Calculated properties

LAK on r²SCAN geometries gives an In atom (bonded to 6 O; 3.94 Å from the defect) at interstitial H (charge +1; as a hydroxyl; nearest metals Ga at 2.4 Å, In at 2.6 Å, Ga at 2.7 Å, Ga at 3.1 Å and Ga at 3.2 Å) in amorphous InGaZnO_x (In/Ga/Zn molar ratio 3/2/1) (remark: such values missed their lab check, which had only other elements; a learned potential made the glass; includes a lasting rearrangement of the glass) a ¹¹⁵In nuclear quadrupole coupling constant (C_Q) of -142 MHz.